{"compound": "monoclinic CsRbSn2Bi2", "space_group": "Cm", "method": "HSE06", "remark": "doubtful: it includes the strain energy of another functional's geometry", "energy of mixing from CsSnBi and RbSnBi in the P63mc structure [meV/atom]": 1.301}